Relaxed structures from a DFT study of an O vacancy near the interface of nitrided SiO2 on the polar faces of 4H-SiC

They can include metastable forms and reference structures, such as a clean host or a free molecule. Learned potentials proposed many of the starting structures, and made any amorphous part.

A reaction's end (C83ClH4N13O61Si122), relaxed in r2SCAN:
284
Lattice="11.0972 0 0 -0.4268 11.089 0 -0.4669 -0.38 26.8402" pbc="T T T"
C 7.998 0.722 0.533
C 2.041 2.072 0.712
C 6.351 6.533 0.747
C 3.3 7.302 0.682
C 0.22 7.962 0.664
C 10.144 2.95 0.789
N 5.017 1.399 0.915
C 1.234 5.075 0.864
N 8.386 8.807 0.873
N 5.417 9.588 0.855
N 2.462 10.27 0.934
N 10.557 10.99 0.889
N 7.109 3.63 0.958
N 4.206 4.304 0.967
N 9.266 5.841 0.989
Si 7.115 10.03 1.241
Si 9.741 1.152 1.301
Si 6.694 1.924 1.338
Si 5.039 7.874 1.268
Si 2.006 8.57 1.312
Si 10.058 9.307 1.28
Si 1.589 0.342 1.358
Si 3.77 2.609 1.355
Si 0.778 3.349 1.418
Si 8.792 4.155 1.414
Si 5.855 4.797 1.429
Si 2.959 5.535 1.424
Si 8.063 7.096 1.386
Si 4.151 10.78 1.351
Si -0.143 6.269 1.454
C 1.588 0.403 3.245
C 9.694 1.159 3.205
C 6.721 1.884 3.231
C 5.003 7.801 3.186
C 2.002 8.523 3.214
C 10.137 9.265 3.196
C 7.14 10.056 3.172
C 4.153 10.761 3.239
C 3.723 2.618 3.251
C 0.757 3.359 3.284
C 8.843 4.115 3.284
C 5.867 4.855 3.293
C 2.895 5.591 3.289
C -0.108 6.315 3.305
C 7.991 7.084 3.263
Si 6.71 8.326 3.844
Si 8.848 10.514 3.834
Si 6.287 0.169 3.866
Si 3.297 0.897 3.883
Si 0.31 1.632 3.877
Si 8.418 2.381 3.877
Si 5.437 3.118 3.889
Si 2.464 3.857 3.904
Si 10.558 4.59 3.909
Si 7.569 5.357 3.907
Si 4.595 6.093 3.895
Si 1.602 6.816 3.896
Si 9.7 7.567 3.891
Si 3.72 9.035 3.85
Si 0.732 9.765 3.862
C 8.845 10.516 5.742
C 6.284 0.174 5.769
C 3.298 0.909 5.778
C 0.309 1.643 5.769
C 8.421 2.388 5.771
C 5.44 3.13 5.777
C 2.456 3.871 5.787
C 10.558 4.606 5.789
C 7.567 5.362 5.788
C 4.589 6.102 5.781
C 1.597 6.829 5.786
C 9.697 7.575 5.779
C 6.703 8.32 5.755
C 3.719 9.04 5.76
C 0.736 9.772 5.763
Si 1.59 0.407 6.389
Si 9.698 1.147 6.381
Si 6.715 1.897 6.402
Si 3.735 2.638 6.399
Si 0.745 3.373 6.396
Si 8.842 4.123 6.391
Si 5.86 4.863 6.405
Si 2.884 5.602 6.403
Si -0.118 6.344 6.395
Si 7.986 7.09 6.401
Si 5.002 7.823 6.404
Si 2.016 8.552 6.411
Si 10.126 9.296 6.399
Si 7.136 10.036 6.392
Si 4.149 10.766 6.399
C 1.591 0.41 8.273
C 9.697 1.15 8.261
C 6.712 1.908 8.292
C 3.738 2.65 8.277
C 0.743 3.383 8.277
C 8.835 4.138 8.263
C 5.853 4.871 8.293
C 2.884 5.61 8.283
C -0.124 6.359 8.272
C 7.986 7.096 8.294
C 4.998 7.826 8.298
C 2.013 8.559 8.312
C 10.126 9.308 8.296
C 7.133 10.042 8.289
C 4.146 10.771 8.298
Si -0.11 -0.056 8.928
Si 7.994 0.678 8.92
Si 4.999 1.412 8.922
Si 2.04 2.126 8.879
Si 10.1 2.885 8.852
Si 7.136 3.644 8.913
Si 4.149 4.375 8.934
Si 1.169 5.144 8.878
Si 9.275 5.861 8.909
Si 6.278 6.597 8.93
Si 3.294 7.329 8.947
Si 0.299 8.072 8.942
Si 8.419 8.823 8.928
Si 5.427 9.544 8.937
Si 2.438 10.284 8.949
C 2.046 2.123 10.742
C 10.09 2.892 10.701
C 1.167 5.163 10.742
C -0.105 -0.038 10.841
C 7.992 0.692 10.819
C 4.989 1.419 10.815
C 7.14 3.66 10.803
C 4.149 4.383 10.844
C 9.277 5.874 10.803
C 6.278 6.605 10.828
C 8.421 8.841 10.826
C 5.421 9.541 10.843
C 3.284 7.328 10.857
C 0.286 8.079 10.855
C 2.432 10.286 10.868
Si 0.735 3.39 11.143
Si 9.711 1.205 11.435
Si 6.694 1.935 11.405
Si 8.871 4.141 11.395
Si 7.994 7.11 11.425
Si 7.127 10.061 11.449
Si 1.596 0.451 11.506
Si 3.706 2.656 11.452
Si 5.867 4.882 11.461
Si 2.847 5.597 11.48
Si -0.118 6.339 11.476
Si 4.989 7.81 11.49
Si 1.991 8.554 11.491
Si 10.123 9.34 11.479
Si 4.15 10.784 11.467
C 0.734 3.385 12.869
C 6.665 1.958 13.258
C 8.908 4.15 13.282
C 7.998 7.128 13.293
C 7.121 10.079 13.341
C 9.72 1.24 13.351
C 3.686 2.674 13.366
C 5.902 4.899 13.376
C 2.824 5.564 13.418
C -0.128 6.321 13.434
C 4.969 7.786 13.418
C 1.973 8.549 13.38
C 10.114 9.379 13.396
C 4.161 10.777 13.37
C 1.598 0.477 13.51
Si 8.379 2.464 13.842
Si 6.298 0.254 13.939
Si 0.358 1.904 13.908
Si 2.21 3.8 13.883
Si -0.381 4.452 13.876
Si 7.662 5.397 13.9
Si 3.688 9.047 13.948
Si 3.35 0.951 14.014
Si 5.421 3.197 13.968
Si 9.674 7.646 13.961
Si 6.7 8.331 13.967
Si 8.804 10.625 13.957
Si 4.549 6.023 14.05
Si 1.567 6.792 14.081
Si 0.721 9.801 14.089
C 0.725 3.372 15.191
H 8.274 2.565 15.284
H 6.715 8.33 15.45
O 7.94 5.497 15.521
O 3.693 1.03 15.634
O 3.481 8.987 15.575
O 8.571 10.774 15.602
N 6.397 0.563 15.673
N 5.397 3.178 15.732
O 4.529 5.729 15.693
N 9.486 7.826 15.677
N 0.733 9.468 15.842
N 1.623 6.834 15.863
Si 5.108 1.549 16.287
H 0.707 3.35 16.28
Si 2.131 8.471 16.321
Si 8.957 6.369 16.433
Si 7.886 0.44 16.531
Si 4.988 4.54 16.726
O 10.326 5.485 16.69
Si -0.63 8.811 16.716
Si 0.592 6.278 17.166
Cl 8.868 2.078 17.378
O 6.091 5.208 17.711
O 0.016 7.703 17.726
O 3.899 3.931 17.818
O 8.182 6.807 17.758
O 4.971 1.563 17.903
O 2.584 8.428 17.855
O 9.742 9.704 17.859
O 6.994 10.818 17.882
O 1.135 5.637 18.579
Si 6.87 6.33 18.565
Si 4.003 2.587 18.743
O 0.323 0.604 18.857
O 2.547 1.919 18.944
O 5.957 7.632 18.874
Si 10.008 10.464 19.26
Si 2.417 8.778 19.415
Si 7.488 0.078 19.46
O 2.122 10.369 19.469
Si 1.759 0.693 19.604
O 9.015 -0.23 19.864
O 7.446 5.688 19.918
O 7.314 1.596 20.03
Si 0.646 6.302 20.019
Si 5.428 8.616 20.047
O 5.897 10.169 19.974
O 10.118 6.088 20.123
O 1.315 7.792 20.087
O 3.829 8.527 20.143
O 4.586 2.799 20.224
O -0.373 9.79 20.59
O 8.912 3.744 20.819
Si 8.789 5.379 20.759
O 1.428 0.848 21.201
Si 7.874 2.558 21.24
O 1.202 5.591 21.372
O 6.058 8.108 21.445
Si 5.113 2.575 21.732
O 6.554 3.305 21.835
Si 0.218 10.652 21.855
O 5.419 1.033 22.158
O 8.543 6.008 22.224
O 7.675 10.142 22.175
O 8.555 1.639 22.389
Si 6.595 9.037 22.651
O 10.528 0 22.806
O 4.001 3.107 22.76
O 1.277 9.879 22.81
Si 8.946 0.178 22.968
Si 1.299 5.746 22.976
O 2.351 6.887 23.421
O 5.378 9.809 23.37
O 1.827 4.339 23.545
Si 7.726 6.468 23.525
Si 5.295 0.233 23.561
O 7.345 8.028 23.624
O 6.384 5.575 23.675
O -0.092 6.114 23.706
O 3.732 0.194 23.883
Si 3.181 3.631 24.038
Si 2.053 10.324 24.168
O 8.559 -0.047 24.542
O 4.598 7.272 24.643
O 6.128 0.928 24.787
O 4.173 4.647 24.809
Si 5.287 5.811 24.826
O 8.64 6.351 24.83
Si 3.004 7.486 24.764
O 2.594 9.02 24.926
O 2.654 2.492 25.054
Si 10.166 6.005 25.088
O 1.529 0.086 25.151
O -0.045 2.084 25.199
O 8.315 2.349 25.307
Si 7.603 0.87 25.491
O 10.103 4.421 25.462
Si 1.437 1.615 25.68
Si 9.773 2.879 25.808
O 2.548 6.681 26.108
O -0.286 7.145 26.092
O 6.125 5.86 26.2
H 0.822 4.698 26.616

A reaction's end (C83ClH4N13O61Si122), relaxed in HSE06:
284
Lattice="11.0972 0 0 -0.4268 11.089 0 -0.4669 -0.38 26.8402" pbc="T T T"
C 7.979 0.694 0.556
C 2.024 2.056 0.729
C 3.28 7.29 0.709
C 0.197 7.939 0.701
C 10.12 2.935 0.819
C 6.328 6.514 0.768
C 1.205 5.054 0.885
N 8.365 8.781 0.916
N 5.397 9.56 0.896
N 10.536 10.964 0.921
N 4.999 1.371 0.952
N 7.087 3.602 0.997
N 4.186 4.279 0.999
N 9.239 5.818 1.036
N 2.442 10.243 0.966
Si 9.721 1.128 1.325
Si 5.018 7.849 1.31
Si 10.038 9.281 1.319
Si 7.095 10.001 1.278
Si 1.57 0.319 1.378
Si 6.675 1.896 1.371
Si 3.752 2.583 1.386
Si 0.757 3.326 1.444
Si 2.937 5.512 1.444
Si 8.037 7.071 1.427
Si 1.983 8.544 1.355
Si 4.131 10.752 1.388
Si 8.767 4.13 1.456
Si 5.834 4.773 1.457
Si -0.17 6.244 1.49
C 9.675 1.126 3.229
C 4.985 7.767 3.221
C 1.983 8.49 3.249
C 10.118 9.231 3.229
C 7.121 10.023 3.205
C 1.57 0.373 3.267
C 6.703 1.849 3.26
C 3.705 2.585 3.279
C 0.738 3.327 3.31
C 8.823 4.08 3.321
C 5.848 4.822 3.321
C 2.874 5.559 3.312
C -0.129 6.281 3.339
C 7.969 7.05 3.3
C 4.133 10.726 3.272
Si 6.269 0.133 3.895
Si 3.278 0.863 3.908
Si 0.291 1.597 3.899
Si 8.399 2.345 3.906
Si 5.42 3.082 3.913
Si 2.445 3.823 3.928
Si 10.539 4.553 3.939
Si 7.548 5.322 3.939
Si 4.575 6.056 3.922
Si 1.582 6.78 3.925
Si 9.681 7.531 3.923
Si 6.69 8.291 3.879
Si 3.701 8.998 3.882
Si 0.713 9.732 3.889
Si 8.83 10.48 3.861
C 6.268 0.129 5.795
C 3.282 0.865 5.8
C 0.292 1.599 5.789
C 8.404 2.342 5.797
C 5.425 3.085 5.801
C 2.439 3.826 5.81
C 10.54 4.56 5.816
C 7.549 5.316 5.818
C 4.572 6.054 5.807
C 1.579 6.782 5.813
C 9.679 7.529 5.807
C 6.687 8.274 5.785
C 3.702 8.995 5.787
C 0.719 9.728 5.785
C 8.828 10.471 5.766
Si 1.573 0.362 6.406
Si 9.682 1.101 6.403
Si 6.699 1.851 6.426
Si 3.72 2.592 6.419
Si 0.727 3.326 6.418
Si 8.825 4.075 6.417
Si 5.844 4.814 6.432
Si 2.868 5.554 6.425
Si -0.138 6.295 6.421
Si 7.971 7.04 6.431
Si 4.986 7.775 6.428
Si 1.999 8.504 6.431
Si 10.109 9.25 6.421
Si 7.121 9.99 6.416
Si 4.133 10.72 6.421
C 1.576 0.356 8.285
C 9.682 1.095 8.281
C 6.699 1.853 8.315
C 3.726 2.595 8.296
C 0.727 3.327 8.3
C 8.819 4.078 8.289
C 5.841 4.811 8.32
C 2.871 5.553 8.302
C -0.143 6.298 8.298
C 7.975 7.033 8.324
C 4.985 7.768 8.318
C 1.997 8.501 8.327
C 10.111 9.251 8.314
C 7.12 9.985 8.309
C 4.132 10.717 8.316
Si -0.125 -0.113 8.94
Si 7.98 0.619 8.941
Si 4.989 1.357 8.942
Si 2.028 2.07 8.891
Si 10.083 2.828 8.874
Si 7.125 3.583 8.945
Si 1.157 5.087 8.896
Si 9.26 5.789 8.948
Si 8.404 8.761 8.945
Si 4.137 4.318 8.954
Si 6.264 6.537 8.951
Si 3.28 7.27 8.962
Si 0.283 8.011 8.957
Si 5.413 9.486 8.951
Si 2.421 10.226 8.956
C 10.075 2.823 10.723
C -0.117 -0.105 10.844
C 7.982 0.623 10.837
C 4.984 1.357 10.833
C 2.039 2.059 10.75
C 7.132 3.587 10.84
C 1.159 5.098 10.755
C 6.267 6.535 10.846
C 8.406 8.766 10.837
C 5.406 9.475 10.85
C 4.141 4.321 10.862
C 9.263 5.778 10.857
C 3.272 7.262 10.867
C 0.27 8.005 10.864
C 2.413 10.22 10.864
Si 0.723 3.325 11.144
Si 9.699 1.137 11.448
Si 6.694 1.863 11.444
Si 7.983 7.033 11.442
Si 1.583 0.387 11.501
Si 3.699 2.592 11.462
Si 8.855 4.033 11.473
Si 5.86 4.812 11.483
Si 2.838 5.533 11.494
Si -0.126 6.263 11.496
Si 4.978 7.743 11.497
Si 1.975 8.487 11.486
Si 10.11 9.272 11.472
Si 7.113 9.989 11.458
Si 4.13 10.718 11.457
C 0.723 3.319 12.867
C 9.727 1.155 13.343
C 6.66 1.866 13.301
C 7.993 7.042 13.306
C 7.104 9.999 13.343
C 4.12 10.702 13.343
C 3.682 2.608 13.371
C 8.89 4.002 13.417
C 5.903 4.823 13.396
C 2.819 5.496 13.433
C 4.96 7.715 13.42
C 1.957 8.48 13.371
C 10.105 9.3 13.377
C 1.588 0.411 13.485
C -0.131 6.238 13.452
Si 6.233 0.148 13.931
Si 0.357 1.827 13.889
Si 2.205 3.727 13.876
Si -0.378 4.364 13.907
Si 7.663 5.312 13.933
Si 9.674 7.573 13.943
Si 3.672 8.98 13.924
Si 8.805 10.544 13.943
Si 3.33 0.885 14.004
Si 8.369 2.274 14.037
Si 5.418 3.117 13.986
Si 6.694 8.254 13.972
Si 4.548 5.953 14.055
Si 1.566 6.735 14.086
Si 0.704 9.743 14.057
C 0.755 3.285 15.177
O 7.97 5.443 15.55
H 6.707 8.247 15.452
O 3.47 8.977 15.547
O 3.642 0.984 15.626
O 8.568 10.783 15.573
N 6.295 0.419 15.662
O 4.555 5.669 15.695
N 9.498 7.783 15.654
N 5.413 3.105 15.752
N 0.704 9.451 15.804
N 1.651 6.836 15.866
Si 7.938 0.893 16.037
Si 5.066 1.466 16.285
H 0.774 3.24 16.262
Si 2.112 8.495 16.286
Si 9.002 6.336 16.411
Si 5.034 4.499 16.733
O 10.403 5.48 16.672
Si 10.451 8.791 16.687
Si 0.648 6.312 17.181
O 7.883 1.06 17.635
H 10.191 4.084 17.623
O 6.141 5.19 17.709
O 0.031 7.717 17.714
O 3.94 3.933 17.827
O 8.296 6.718 17.772
O 2.537 8.554 17.817
O 9.673 9.638 17.825
O 4.916 1.522 17.901
Cl 10.249 2.964 18.272
Si 6.92 6.351 18.517
O 1.174 5.703 18.606
O 6.069 7.72 18.62
O 0.469 0.441 18.671
Si 4.011 2.591 18.747
O 2.541 1.974 18.956
Si 7.665 0.52 19.145
O 6.149 10.386 19.22
Si 10.034 10.459 19.166
Si 2.541 8.874 19.384
Si 1.784 0.709 19.567
O 2.228 10.44 19.586
O 9.09 -0.003 19.663
Si 5.642 8.889 19.656
O 7.454 5.828 19.94
O 4.057 8.743 19.897
Si 0.704 6.406 20.038
O 7.397 1.813 20.081
O 10.163 6.245 20.132
O 1.493 7.849 20.097
O 4.616 2.82 20.216
O -0.438 9.82 20.559
Si 8.819 5.558 20.772
O 8.922 3.942 20.939
O 1.31 0.918 21.112
O 6.299 8.501 21.073
Si 7.9 2.745 21.324
O 1.197 5.68 21.403
Si 5.118 2.64 21.736
Si 0.166 10.712 21.803
O 6.529 3.416 21.889
O 7.653 10.43 22.1
O 5.443 1.106 22.154
O 8.577 6.206 22.22
O 8.605 1.849 22.479
Si 6.639 9.237 22.45
O 10.519 0.095 22.783
O 3.976 3.132 22.75
O 1.245 9.968 22.761
Si 8.958 0.355 22.982
Si 1.286 5.783 23.009
O 5.339 9.842 23.186
O 7.323 8.195 23.434
Si 5.286 0.25 23.516
O 1.831 4.373 23.541
Si 7.729 6.65 23.496
O 2.332 6.921 23.465
O 6.404 5.74 23.686
O 3.726 0.219 23.846
O -0.101 6.111 23.758
Si 3.185 3.674 24.037
Si 2.022 10.382 24.128
O 8.589 0.016 24.539
O 4.574 7.338 24.692
O 6.127 0.86 24.782
O 4.198 4.701 24.769
Si 5.289 5.887 24.834
O 8.639 6.574 24.81
Si 2.978 7.542 24.798
O 2.535 9.072 24.899
O 1.513 0.159 25.112
O 2.65 2.555 25.078
Si 10.113 6.055 25.112
O -0.049 2.188 25.235
O 8.271 2.354 25.365
Si 7.59 0.858 25.511
O 9.944 4.478 25.487
Si 1.428 1.669 25.689
Si 9.725 2.915 25.842
O 2.534 6.739 26.144
O -0.301 7.134 26.15
O 6.096 5.885 26.226
H 0.774 4.682 26.636

A reaction's end (C83ClH4N13O61Si122), relaxed in HSE06:
284
Lattice="11.0972 0 0 -0.4268 11.089 0 -0.4669 -0.38 26.8402" pbc="T T T"
C 8.001 0.718 0.548
C 2.045 2.073 0.727
C 3.301 7.304 0.692
C 0.216 7.957 0.672
C 10.144 2.948 0.81
C 6.346 6.534 0.756
N 5.019 1.397 0.939
C 1.232 5.075 0.883
N 8.385 8.806 0.896
N 5.416 9.586 0.88
N 10.557 10.987 0.91
N 7.109 3.628 0.98
N 4.207 4.303 0.99
N 9.263 5.84 1.013
N 2.463 10.268 0.955
Si 9.742 1.148 1.319
Si 5.037 7.874 1.292
Si 2.004 8.567 1.329
Si 10.058 9.304 1.298
Si 7.115 10.028 1.263
Si 1.59 0.34 1.374
Si 6.695 1.923 1.356
Si 3.773 2.608 1.376
Si 0.78 3.348 1.435
Si 8.79 4.154 1.435
Si 5.855 4.797 1.447
Si 2.96 5.535 1.439
Si 8.059 7.095 1.404
Si 4.151 10.779 1.374
Si -0.147 6.267 1.472
C 9.694 1.157 3.219
C 6.721 1.882 3.246
C 5.002 7.8 3.202
C 2.001 8.521 3.227
C 10.136 9.263 3.21
C 7.139 10.056 3.188
C 1.588 0.403 3.258
C 3.723 2.617 3.267
C 0.757 3.358 3.299
C 8.843 4.113 3.301
C 5.867 4.854 3.308
C 2.894 5.591 3.303
C -0.11 6.314 3.321
C 7.988 7.083 3.278
C 4.152 10.76 3.257
Si 8.848 10.512 3.845
Si 6.287 0.168 3.879
Si 3.297 0.896 3.895
Si 0.31 1.63 3.888
Si 8.418 2.379 3.889
Si 5.437 3.116 3.9
Si 2.464 3.857 3.915
Si 10.558 4.588 3.921
Si 7.568 5.356 3.92
Si 4.594 6.092 3.907
Si 1.601 6.815 3.908
Si 9.698 7.566 3.903
Si 6.708 8.326 3.858
Si 3.718 9.033 3.863
Si 0.731 9.763 3.873
C 8.844 10.514 5.75
C 6.283 0.173 5.778
C 3.297 0.908 5.786
C 0.309 1.641 5.776
C 8.42 2.386 5.779
C 5.44 3.129 5.785
C 2.456 3.87 5.795
C 10.558 4.605 5.797
C 7.565 5.361 5.797
C 4.588 6.101 5.79
C 1.596 6.828 5.794
C 9.695 7.574 5.787
C 6.701 8.319 5.764
C 3.717 9.039 5.769
C 0.734 9.77 5.77
Si 1.589 0.405 6.393
Si 9.697 1.145 6.385
Si 6.714 1.896 6.407
Si 3.735 2.637 6.403
Si 0.744 3.372 6.401
Si 8.841 4.122 6.395
Si 5.859 4.862 6.411
Si 2.884 5.601 6.407
Si -0.119 6.343 6.399
Si 7.984 7.089 6.407
Si 5.001 7.822 6.41
Si 2.015 8.55 6.417
Si 10.125 9.295 6.404
Si 7.136 10.035 6.398
Si 4.148 10.764 6.405
C 1.59 0.408 8.274
C 9.696 1.148 8.262
C 6.71 1.907 8.294
C 3.737 2.649 8.279
C 0.743 3.382 8.28
C 8.834 4.137 8.264
C 5.851 4.87 8.296
C 2.884 5.609 8.285
C -0.125 6.358 8.273
C 7.984 7.095 8.297
C 4.997 7.825 8.301
C 2.012 8.558 8.315
C 10.125 9.307 8.298
C 7.132 10.04 8.291
C 4.145 10.77 8.301
Si 10.098 2.884 8.848
Si -0.111 -0.058 8.928
Si 7.992 0.676 8.919
Si 4.998 1.411 8.922
Si 2.04 2.124 8.876
Si 7.134 3.643 8.913
Si 4.148 4.374 8.934
Si 1.168 5.144 8.875
Si 9.274 5.86 8.908
Si 6.276 6.596 8.93
Si 3.293 7.327 8.947
Si 0.298 8.071 8.942
Si 8.418 8.822 8.928
Si 5.426 9.543 8.938
Si 2.437 10.282 8.95
C 2.047 2.119 10.735
C 10.087 2.89 10.694
C 1.167 5.164 10.735
C -0.105 -0.04 10.836
C 7.991 0.692 10.814
C 4.987 1.418 10.811
C 7.139 3.659 10.799
C 4.148 4.383 10.841
C 9.277 5.872 10.799
C 6.277 6.604 10.824
C 8.419 8.84 10.821
C 5.419 9.539 10.839
C 3.282 7.326 10.854
C 0.284 8.077 10.851
C 2.43 10.284 10.864
Si 0.734 3.389 11.124
Si 9.71 1.203 11.426
Si 6.692 1.934 11.396
Si 3.705 2.655 11.445
Si 8.871 4.139 11.387
Si 7.993 7.109 11.416
Si 7.125 10.06 11.441
Si 1.595 0.45 11.5
Si 5.866 4.88 11.456
Si 2.845 5.596 11.475
Si -0.12 6.337 11.47
Si 4.988 7.808 11.485
Si 1.989 8.552 11.483
Si 10.121 9.339 11.471
Si 4.149 10.782 11.46
C 0.732 3.385 12.847
C 6.662 1.958 13.248
C 9.721 1.239 13.337
C 8.909 4.147 13.272
C 7.997 7.128 13.282
C 7.118 10.079 13.329
C 3.683 2.675 13.355
C 5.903 4.897 13.369
C 2.821 5.561 13.41
C -0.13 6.318 13.423
C 4.968 7.782 13.409
C 1.97 8.546 13.369
C 10.111 9.379 13.385
C 4.159 10.775 13.359
C 1.596 0.477 13.496
Si 8.377 2.46 13.828
Si 6.295 0.255 13.926
Si 0.357 1.905 13.884
Si 2.204 3.798 13.864
Si -0.381 4.449 13.858
Si 7.665 5.397 13.886
Si 9.673 7.645 13.948
Si 3.685 9.044 13.935
Si 8.8 10.626 13.943
Si 3.349 0.951 13.998
Si 5.418 3.196 13.958
Si 4.547 6.019 14.041
Si 6.699 8.331 13.952
Si 1.564 6.79 14.071
Si 0.719 9.799 14.073
C 0.722 3.37 15.16
H 8.275 2.551 15.272
H 6.717 8.336 15.433
O 7.952 5.497 15.503
O 3.693 1.031 15.615
O 3.474 8.984 15.559
O 8.565 10.785 15.583
N 6.394 0.57 15.658
N 5.391 3.178 15.721
O 4.524 5.719 15.681
N 9.487 7.827 15.663
N 0.729 9.466 15.819
N 1.621 6.835 15.851
H 0.704 3.344 16.248
Si 5.102 1.552 16.27
Si 2.122 8.472 16.299
Si 8.963 6.369 16.417
Si 7.885 0.454 16.51
Si 4.987 4.538 16.718
O 10.332 5.487 16.674
Si -0.627 8.81 16.698
Si 0.59 6.282 17.155
Cl 8.864 2.087 17.356
O 6.09 5.214 17.696
O 8.184 6.8 17.739
O 0.016 7.705 17.708
O 3.91 3.929 17.819
O 2.569 8.451 17.833
O 9.763 9.708 17.845
O 4.96 1.561 17.885
O 6.999 10.834 17.862
O 1.127 5.643 18.571
Si 6.877 6.327 18.552
Si 4.002 2.581 18.735
O 0.321 0.61 18.85
O 2.544 1.92 18.933
O 5.971 7.629 18.87
Si 10.015 10.464 19.248
Si 7.497 0.077 19.44
Si 2.415 8.786 19.394
O 2.119 10.374 19.471
Si 1.755 0.697 19.597
O 9.017 -0.252 19.845
O 7.458 5.684 19.9
O 5.904 10.168 19.945
O 7.333 1.589 20.021
Si 0.646 6.309 20.012
Si 5.431 8.62 20.028
O 10.122 6.085 20.125
O 1.318 7.797 20.066
O 3.833 8.532 20.105
O 4.58 2.772 20.22
O -0.365 9.804 20.583
O 8.911 3.743 20.815
Si 8.792 5.376 20.752
O 1.421 0.862 21.189
Si 7.876 2.556 21.232
O 1.199 5.617 21.375
O 6.045 8.128 21.435
Si 5.113 2.565 21.728
O 6.551 3.298 21.813
Si 0.216 10.669 21.848
O 5.423 1.033 22.174
O 8.537 6.002 22.216
O 7.671 10.155 22.173
O 8.552 1.645 22.388
Si 6.596 9.045 22.64
O 10.521 0.01 22.794
O 4.009 3.104 22.759
O 1.274 9.911 22.812
Si 8.943 0.187 22.967
Si 1.3 5.747 22.979
O 2.341 6.887 23.44
O 5.388 9.812 23.376
O 1.841 4.337 23.518
Si 7.732 6.472 23.52
Si 5.303 0.232 23.574
O 7.353 8.029 23.598
O 6.392 5.583 23.694
O -0.083 6.095 23.73
O 3.743 0.19 23.899
Si 3.188 3.634 24.031
Si 2.052 10.336 24.173
O 8.562 -0.04 24.541
O 4.591 7.274 24.638
O 6.137 0.92 24.801
O 4.175 4.653 24.8
Si 5.284 5.819 24.833
O 8.65 6.37 24.821
Si 3.001 7.492 24.775
O 2.578 9.022 24.922
O 2.652 2.507 25.056
Si 10.166 6.005 25.105
O 1.537 0.102 25.159
O -0.037 2.102 25.223
O 8.323 2.342 25.329
Si 7.611 0.866 25.503
O 10.085 4.428 25.492
Si 1.445 1.628 25.693
Si 9.774 2.882 25.832
O 2.566 6.701 26.131
O -0.293 7.139 26.119
O 6.097 5.874 26.219
H 0.813 4.696 26.636
